Compound; Symmetry; Case; Functional; Result
Co4MnNb(111) surface; F-43m; -; r2SCAN; adsorption energy of O by r2SCAN -1.709 eV
FeCo6; C2/m; (010) surface; r2SCAN; adsorption energy of O by r2SCAN -0.49 eV
FeB(111) surface; Cmcm; slab: large; r2SCAN; adsorption energy of O by r2SCAN -0.74 eV
CoAl2; Fm-3m; slab: large; r2SCAN; adsorption energy of O by r2SCAN -0.892 eV
Mo4N3(011) surface; Imm2; -; r2SCAN; "adsorption energy of O by r2SCAN -2.20 eV; adsorption energy of N by r2SCAN -2.23 eV; adsorption energy of N less that of O by r2SCAN -0.032 eV"
SnNiEr(101) surface; Pnma; -; r2SCAN; "adsorption energy of O by r2SCAN -2.32 eV; adsorption energy of C by r2SCAN 2.07 eV; adsorption energy of C less that of O by r2SCAN 4.39 eV"
Pt2Se3(0001) surface; R-3m; -; r2SCAN; "adsorption energy of O by r2SCAN 2.52 eV; adsorption energy of CO by r2SCAN -0.03 eV; adsorption energy of O less that of CO by r2SCAN 2.547 eV"
Pd2Te; Pnma; (001) surface, slab: large; r2SCAN; "adsorption energy of O by r2SCAN 2.16 eV; adsorption energy of OOH by r2SCAN 4.33 eV; adsorption energy of O less that of OOH by r2SCAN -2.17 eV"
BeCu3Se4(112) surface; I-42m; -; r2SCAN; "adsorption energy of O by r2SCAN 1.37 eV; adsorption energy of OH by r2SCAN 0.03 eV; adsorption energy of O less that of OH by r2SCAN 1.34 eV"
L21 AlTaNi2(110) surface; -; -; r2SCAN; adsorption energy of O by r2SCAN -2.006 eV
ZnNi7P2(116) surface; I4/mmm; -; r2SCAN; "adsorption energy of O by r2SCAN -0.39 eV; adsorption energy of N by r2SCAN -0.72 eV; adsorption energy of N less that of O by r2SCAN -0.332 eV"
paramelaconite (Cu4O3); -; (112) surface, slab: large; r2SCAN; adsorption energy of O by r2SCAN 1.49 eV
Al3Cu7La2; P2/m; -; r2SCAN; adsorption energy of O by r2SCAN -2.595 eV
Ni4Co4Fe(301) surface; I4/mmm; -; r2SCAN; adsorption energy of O by r2SCAN -0.466 eV
Rh7Ba3B2(0001) surface; R-3m; -; r2SCAN; "adsorption energy of O by r2SCAN -0.86 eV; adsorption energy of C by r2SCAN 1.14 eV; adsorption energy of C less that of O by r2SCAN 1.996 eV"
Ni6TbSi4(20-21) surface; P-6m2; -; r2SCAN; "adsorption energy of O by r2SCAN -1.22 eV; adsorption energy of C by r2SCAN 2.26 eV; adsorption energy of C less that of O by r2SCAN 3.48 eV"
DyFe4Al8; I4/mmm; (100) surface; r2SCAN; "adsorption energy of O by r2SCAN -2.06 eV; adsorption energy of N by r2SCAN -1.80 eV; adsorption energy of N less that of O by r2SCAN 0.261 eV"
PtScSi2; Pnma; -; r2SCAN; adsorption energy of O by r2SCAN -2.085 eV
TaHf4N4(001) surface; I4/m; -; r2SCAN; adsorption energy of O by r2SCAN -2.394 eV
Pt2Ge3; Pnma; (410) surface; r2SCAN; "adsorption energy of O by r2SCAN 0.17 eV; adsorption energy of CO by r2SCAN -1.20 eV; adsorption energy of O less that of CO by r2SCAN 1.363 eV"